{"formula": "V_N–O pair near the Al2O3/GaN(0001) heterointerface", "case": "N-face GaN(000-1)/Al2O3, interface no. 2, 0.9 Å on the GaN side", "xc": "HISS", "remark": "one site in one model; one charge is only metastable; the same calculation in HSE06 missed its lab check", "thermodynamic charge transition level ε(+1/-1) referenced to the GaN valence band maximum [eV]": 4.51}